First-principles data

| Crystal | Space group | Case | Theory | Electron work function [eV] |
|---|---|---|---|---|
| tetragonal NbSiY (100) | P4/nmm | 7.9 Å thick layer | r2SCAN | 3.66 |